First-principles data

3R delafossite CuYO$_2$, +2% biaxial strain parallel to (0001)
functional: r2SCAN
electron band mass: 0.69 m₀

CdTlSbBr$_6$ [No. 149]
functional: r2SCAN
hole eff. mass (directional harmonic avg.): 1.719 m₀
polycrystalline shear modulus in the Voigt-Reuss-Hill approximation: 5.48 GPa
E$_{Hill}$: 14.80 GPa
elastic stiffness c11: 31.00 GPa
elastic stiffness c12: 18.29 GPa